Computed values

Crystal  Case  Theory  min. Hirshfeld spin on one CO ligand  max. Hirshfeld spin population per carbonyl ligand
gaseous Mn(NH2)(CO)3⁻  doublet, anion of: amidotricarbonylmanganese  ωB97X-D3(BJ)  -0.02  0.05